Calculated properties

Within r²SCAN, copper solute at the Σ5 (210)[001] coincidence-site-lattice symmetric tilt boundary in bcc tungsten (solute at the most compressed W site of the GB, 1 atom per 0.90 nm²) (remark: this method missed its lab check) is found to have a segregation energy from a substitutional site in bulk W (negative if bound) of -0.91 eV.